Simulation summary

We ran r²SCAN on C on an interstitial site at the (131) twin boundary in C54-structured TiSi2 (areal solute density 1/0.73 nm⁻², indices referred to a cell with a < b < c) (remark: not checked against measurements) and found that its ground-state-site segregation energy from an interstitial site in bulk TiSi2 (negative if energetically favourable) is -1.28 eV.